| crystal | symmetry | case | theory | result |
|---|---|---|---|---|
| CdNiSn$_2$N$_4$ | I-4, no. 82 | superlattice with a 1 + 1 repeat | WC | density of states within about 0.4 eV of the Fermi energy 0.341 states/eV per atom; spin polarisation near the Fermi level -84.28 %; maximum spin magnetic moment on a single atom 1.354 Bohr magnetons |
| VWO$_4$ | Pmn2$_1$, no. 31 | superlattice with a 2 + 2 repeat | DFT-r2SCAN | density of states within about 0.4 eV of the Fermi energy 0.363 states/eV per atom; spin polarisation near the Fermi level 43.70 %; maximum spin magnetic moment on a single atom 1.465 Bohr magnetons |
| Co2Cu2NiAg | Amm2 | 1 + 1 superlattice | vdW-DF-cx | density of states within about 0.4 eV of the Fermi energy 1.152 states/eV per atom; spin polarisation near the Fermi level -68.91 %; maximum spin magnetic moment on a single atom 1.647 Bohr magnetons |
| Pt$_6$AgAu | P4/mmm, no. 123 | superlattice with a 1 + 1 repeat | DFT-PBEsol | density of states within about 0.4 eV of the Fermi energy 0.969 states/eV per atom |
| CoAu$_2$Ni$_2$ | I4mm, no. 107 | - | DFT-PBEsol | density of states within about 0.4 eV of the Fermi energy 1.185 states/eV per atom; spin polarisation near the Fermi level -54.44 %; maximum spin magnetic moment on a single atom 1.800 Bohr magnetons |
| Co$_2$Ni$_3$Pt$_3$Al$_4$ | Pm, no. 6 | superlattice with a 1 + 1 repeat | DFT-PBEsol | density of states within about 0.4 eV of the Fermi energy 0.796 states/eV per atom; spin polarisation near the Fermi level -22.83 %; maximum spin magnetic moment on a single atom 0.974 Bohr magnetons |
| YGe$_3$ | Cmcm, no. 63 | - | AM05 | density of states within about 0.4 eV of the Fermi energy 0.321 states/eV per atom |
| Zr$_2$PdAuGa$_2$ | P-6m2, no. 187 | superlattice with a 1 + 1 repeat | DFT-HSE06 | density of states within about 0.4 eV of the Fermi energy 0.529 states/eV per atom; G$_H$ 59.14 GPa; aggregate Young's modulus Y (VRH) 154.8 GPa; frequency of the highest optical mode at Γ in the computed cell 248.7 1/cm; ν$_H$ 0.309; longitudinal sound speed in the polycrystalline material 4.663 km/s |
| C15 NbCo2 | Fd-3m | - | DFT-r2SCAN | density of states within about 0.4 eV of the Fermi energy 1.435 states/eV per atom |
| Ti$_4$MnCr | Cmme, no. 67 | superlattice with a 2 + 2 repeat | WC | density of states within about 0.4 eV of the Fermi energy 1.448 states/eV per atom; spin polarisation near the Fermi level -7.15 %; maximum spin magnetic moment on a single atom 1.307 Bohr magnetons |
| Nb$_2$NiPtGe$_2$ | Pmc2$_1$, no. 26 | superlattice with a 1 + 1 repeat | MS-PBEl | density of states within about 0.4 eV of the Fermi energy 0.592 states/eV per atom |
| CuNiO2 | Pmmm | 3 + 3 superlattice | r2SCAN+rVV10 | density of states within about 0.4 eV of the Fermi energy 0.500 states/eV per atom |